First-principles data

Ca3InP3 (calcium indium phosphide) (Pnma, orthorhombic), Li on the Ca site (Li_Ca), on the 4c site with fractional coordinates (0.27, 0.25, 0.29); r2SCAN with HSE06 band edges (remark: further charges may be stable); (0/-1) level relative to the valence band maximum: 0.14 eV; (0/-1) level's depth below the conduction band minimum: 1.54 eV